Task: estimate the DFT-r2SCAN result for CaNi<sub>5</sub>H<sub>7</sub> in P6<sub>3</sub>mc.
Answer: bulk elastic modulus 117 GPa

Task: estimate the r2SCAN+DMFT at 600 K with a fixed double counting, paramagnetic result for CoNiSi4 in P4/mmm.
Answer: gap in the paramagnetic DMFT spectral function 0.0 eV, effective mass enhancement from dynamical mean-field theory 1.10, largest single-axis instantaneous local moment from dynamical mean-field theory 1.24 Bohr magnetons and largest screened local moment along one axis from paramagnetic DMFT 0.00 Bohr magnetons

Task: estimate the r2SCAN+rVV10 result for Mo4Te3 in C2/m.
Answer: formation energy per atom -0.1 eV per atom

Q: What does DFT-r2SCAN give for Cu<sub>12</sub>Fe<sub>17</sub>RuO<sub>40</sub> in P-1?
A: The average volume per atom is 10 Å3/atom.

Q: What does DFT-r2SCAN give for Sc<sub>2</sub>O<sub>3</sub> in C2/m?
A: The formation energy per atom is -3.8 eV per atom.
In experiments on Sc2O3 (Ia-3), the formation enthalpy is -1909.9 kJ/mol (298 K).

Task: estimate the DFT-r2SCAN result for a (001) slab of Mo<sub>3</sub>Fe<sub>10</sub>Al<sub>20</sub>Si<sub>6</sub> in I4/mmm.
Answer: workfunction 3.4 eV

Task: estimate the DFT-r2SCAN result for alpha-AgSbS2 in C2/c.
Answer: G 11 GPa and elastic modulus (E) 29 GPa

Task: estimate the DFT-r2SCAN result for Tc<sub>3</sub>CN in P6<sub>3</sub>mc.
Answer: formation energy per atom -0.1 eV per atom

Task: estimate the DFT-r2SCAN result for YCu in Cmcm.
Answer: net spin moment 0.0 μB per atom

Q: What does r2SCAN+rVV10 give for ZrSnS<sub>3</sub> in Pnma?
A: The theoretical density is 4.24 g/cm3, the formation energy with respect to competing phases is -15 meV per atom and the atomisation energy per atom is 5.04 eV per atom.
As measured, it has a density of 4.302 g/cm³ (orthorhombic, calculated from X-ray cell).

Q: What does DFT-r2SCAN give for HfNbMoAu in P4/nmm?
A: The G is 49 GPa and the elastic modulus (E) is 136 GPa.

Task: estimate the r2SCAN+D4 result for Ag<sub>2</sub>Bi<sub>4</sub>Se<sub>7</sub> in P-3m1.
Answer: average volume per atom 28 Å3/atom